InGaZnO4 in the amorphous phase, O atom (neighbours Ga at 1.90 Å (which has 3 O), Ga at 1.94 Å (5 O), Ga at 1.97 Å (4 O); 1.97 Å from the defect) at an O vacancy (charge +1; the missing O was bonded to 2 Ga and 1 Zn; nearest metals Ga at 1.1 Å, Zn at 2.1 Å, Ga at 2.8 Å, Ga at 3.0 Å and Ga at 3.2 Å); LAK on r²SCAN geometries (remark: a learned potential made the glass; this form is never the stable one in HSE06); site-projected s spin magnetisation (PAW sphere) 0.007 electrons; p spin population ρp inside the atom's PAW sphere 0.071 electrons